TiSn$_4$S$_4$Se$_6$ (P3m1, no. 156), external pressure of 1 GPa; rVV10; lowest optical phonon at the zone centre (negative if imaginary) -38.83 cm⁻¹
Al$_2$PdHf (P4/mmm, no. 123), at the lattice parameters of HfPdGa$_2$; GGA-PBEsol; lowest optical phonon at the zone centre (negative if imaginary) 115.1 cm⁻¹; resistivity from phonons at 300 K (in the basal plane) 12.20 μΩ cm; resistivity from phonons at 300 K (along c) 14.17 μΩ cm; electron-phonon coupling constant λ 0.308; electrons' mean free path at 300 K 9.934 nm
Sr$_3$SSe$_2$ (P-3m1, no. 164), external pressure of 0.5 GPa; r2SCAN+D3(BJ); lowest optical phonon at the zone centre (negative if imaginary) 83.96 cm⁻¹; mean electronic relative permittivity 4.613; long-wavelength refractive index (mean over directions) 2.148; birefringence (extraordinary less ordinary index) -0.003
ZnPtRhTa (I-4m2, no. 119); r²SCAN; lowest optical phonon at the zone centre (negative if imaginary) 131.5 cm⁻¹
IrCoRuW (Pmmm, no. 47); r²SCAN; lowest optical phonon at the zone centre (negative if imaginary) 95.16 cm⁻¹
Rb$_2$PoCl$_6$ (I4/m, no. 87); GGA-PBEsol; lowest optical phonon at the zone centre (negative if imaginary) 25.08 cm⁻¹; mean electronic relative permittivity 3.221; long-wavelength refractive index (mean over directions) 1.795; birefringence (extraordinary less ordinary index) -0.003
Pb$_2$PdLaSi (I4mm, no. 107), at the lattice parameters of LaPdGe$_2$Si; HSE; lowest optical phonon at the zone centre (negative if imaginary) 91.63 cm⁻¹
AlAgTaTi (Pmmm, no. 47); PET-MAD-S 1.6 (machine-learned potential); lowest optical phonon at the zone centre (negative if imaginary) 120.9 cm⁻¹